We ran DFT (PBE) on a sheet of ZrTiSn2S8 (biaxial in-plane strain ε = +1%) (remark: doubtful: the gap is so narrow that the bands may be inverted) and found that its hole mass (harmonic mean over directions) is 0.325 m_e.
When TaInS2 (P-6m2, No. 187) (under uniaxial strain of +1% in the [1-100] direction) is calculated with DFT (PBEsol), the mean transverse strain is -0.157 %.
When Ni3Fe (Pmmn, No. 59) (biaxially strained by +2% in the (001) plane) is calculated with PET-OMat-S (machine-learned potential), the energy relative to the unstrained cell is 8.844 meV/atom and the mean in-plane stress, positive in tension is 6.274 GPa.
When LaLuV2O8 (I-4m2, No. 119) is calculated with hybrid DFT (HSE06), the calculated band gap is 4.44 eV.
When TaWSSe3 (P3m1) (-1.2% biaxial strain in the (11-20) plane) is calculated with rev-vdW-DF2, the volume is 20.5 Å³ per atom.
When In4Ga2P3Sb3 (Cm, No. 8) (biaxially strained by -1.6% in the (001) plane) is calculated with LAK, the energy relative to the unstrained cell is 4.589 meV/atom and the mean in-plane stress, positive in tension is -1.626 GPa.
When Al3As2Sb (P3m1, No. 156) (biaxially strained by -0.5% in the (0001) plane) is calculated with DFT (r2SCAN) (remark: without LO-TO splitting), the highest zone-center phonon is 382 cm⁻¹.
We ran GW (G0W0@PBE) on PbBrI (P3m1, No. 156) (biaxially strained by +0.8% in the (0001) plane) and found that its calculated band gap is 3.38 eV.
We ran DFT (PBEsol) on ZrTi3O8 (C222) (+2.4% biaxial strain in the (100) plane, other dimensions held) and found that its mean distance to the nearest neighbour is 1.968 Å, its shortest distance from O to its first shell of neighbours is 1.938 Å and its longest distance from O to its first shell of neighbours is 2.128 Å.
We ran DFT (PBE) on Tl2SnPbI6 (P4/m, No. 83) and found that its electron effective mass is 0.16 electron masses.
We ran GFN1-xTB (tight binding) on Ge5Si (Imm2) (-2% uniaxial strain along [100]) and found that its energy relative to the unstrained cell is 3.088 meV/atom and its uniaxial stress, positive in tension is -2.078 GPa.
When a sheet of CrBr3 is calculated with RPBE, the electron affinity is 4.76 eV.